First-principles data

Formula	Symmetry	Case	Theory	Remark	Result
tetragonal HfCo2B2	#139	C_B, 1-in-10 replacement	r2SCAN meta-GGA	-	DOS near EF (about ±0.4 eV) 0.384 states/eV per atom
trigonal Zr6Al2P	#157	Al_P[0], supercell of 54 atoms	HSE06 hybrid DFT	-	DOS near EF (about ±0.4 eV) 0.712 states/eV per atom
rhombohedral PtPd3Cu3	#148	-	SevenNet-l3i5 (machine-learned potential)	without LO-TO splitting	highest optical phonon frequency at Γ 230 cm-1
tetragonal Hf3Te2	#139	Bi_Hf (13-fold site), 1-in-15 replacement	r²SCAN+D3(BJ)	-	DOS near EF (about ±0.4 eV) 0.497 states/eV per atom
ScAgAs2	-	(101)-oriented slab, film thickness ~11 Å, plane indexed on the ordered lattice, Cd replacing the outermost Ag atoms	DFT-LDA	doubtful	DOS near EF (about ±0.2 eV) 0.308 states/eV per atom
tetragonal ordered In0.2Al0.8P(100) surface	#82	8.8 Å thick film	HISS	-	conduction band minimum below the vacuum level 5.01 eV
rhombohedral Mg5Y	#155	Va_Mg[0] (next to 9 Mg and 3 Y), in the magnesium-rich limit, using a cell of 24 atoms	HSE06 hybrid DFT	doubtful: it includes the strain energy of another functional's geometry	energy of formation 1.15 eV
orthorhombic Li2O(010) surface	#62	4.6 Å thick film	r²SCAN+rVV10	doubtful: it includes the strain energy of another functional's geometry	surface energy σ 1.07 J m-2
infinite-layer SrCuO2	#123	-	MVS	-	DOS near EF (about ±0.4 eV) 0.216 states/eV per atom
β-Sr2SiO4	#14	Cd_Si, 1-in-4 replacement	r2SCAN meta-GGA	doubtful: two programs disagree under PBEsol	substitution energy 10.98 eV
trigonal NaCuCdS2	#156	Al_Cd, 1-in-9 replacement	r2SCAN meta-GGA	doubtful	substitution energy 0.24 eV
B2 NiMn	-	Si_Ni, 1-in-16 replacement	DFT (PBEsol)	-	lattice parameter a 2.866 Å; average distance from the impurity site to the 8 nearest atoms 2.493 Å; atomic volume change ΔΩ/Ω0 -0.321 %
NiSe	-	(0001)-oriented slab, thickness ≈ 8 Å, Te substituted for the outermost Se	DFT-LDA	-	DOS near EF (about ±0.2 eV) 0.803 states/eV per atom
4H-SnS2	P63mc	Cr substituting for Sn, 1 in 8	DFT-LDA	doubtful: it includes the strain energy of another functional's geometry	substitution energy 0.21 eV
chalcopyrite CdGeAs2	#122	Mn_Cd, 1-in-8 replacement	vdW-DF2	-	total spin moment ms of the cell 4.926 μB; maximum atom-resolved spin moment 3.972 μB
CoNi2CuAl4	R-3m	neutral Al-on-Ni antisite, 32-atom cell, from the pure elements	DFT-LDA	doubtful: it includes the strain energy of another functional's geometry	energy of formation 1.90 eV
orthorhombic CaMg5Pt6	#65	Pb_Mg (site 2 of 3), 1-in-15 replacement	HSE12	-	DOS near EF (about ±0.4 eV) 0.185 states/eV per atom
rhombohedral ordered PbSe0.5Te0.5	#160	Sb_Se, 1-in-7 replacement	DFT-LDA	doubtful: it includes the strain energy of another functional's geometry	substitution energy 1.44 eV
trigonal Co7Ni2	#162	Va_Ni[0], supercell of 27 atoms	r2SCAN meta-GGA	-	DOS near EF (about ±0.4 eV) 0.913 states/eV per atom; spin polarisation of the electronic states near the Fermi level -67.41 %; total spin moment ms of the cell 42.56 μB; maximum atom-resolved spin moment 2.074 μB
WCo	P-1	-	r2SCAN meta-GGA	-	DOS near EF (about ±0.4 eV) 0.839 states/eV per atom
tetragonal La2Rh3ZnSi4	#115	Zn_Si[0] (site 1 of 3), supercell of 40 atoms	HSE06 hybrid DFT	-	DOS near EF (about ±0.4 eV) 0.507 states/eV per atom
trigonal Nb2WMoSe8	#156	Cr_Nb (site 1 of 2), 1-in-8 replacement	r²SCAN+rVV10	-	DOS near EF (about ±0.4 eV) 0.200 states/eV per atom; spin polarisation of the electronic states near the Fermi level -34.40 %; maximum atom-resolved spin moment 2.577 μB
tetragonal Be2GeSiP4	#82	-	OFR2	-	theoretical energy band gap 0.95 eV
rhombohedral VMo7	#166	Nb_V, 1-in-4 replacement	PET-OMat-S (machine-learned potential)	-	substitution energy 0.14 eV